| compound | case | method | remark | acidity constant pK_a at 25 °C |
|---|---|---|---|---|
| the aqueous equilibrium [In(C2H4NO2)(H2O)4]²⁺ ⇌ [In(C2H4NO2)(OH)(H2O)3]⁺ + H⁺ | ligand, in any protonation state: glycinate | r2SCAN-D4/SMD//B3LYP-D4 with 12 explicit outer waters | the same calculation in ωB97M-V/SMD missed its lab check; the method's mean absolute error on like measurements is 2.6 log units | 1.4 |